I-covered Rh(111) at a coverage of 4.0 I atoms/nm², starting from the clean surface, 0.75 nm² slab cell; r2SCAN+rVV10 (remark: from a provisional projection; r2SCAN+rVV10's magnetism here may be an artefact); back-bond strength as mean ICOHP before modification, Rh–Rh bonds that stay intact at surface Rh bonding to 1 added I -1.27 eV; final-state average ICOHP of the unbroken back bonds to Rh of surface Rh atoms having 1 added I neighbours -1.22 eV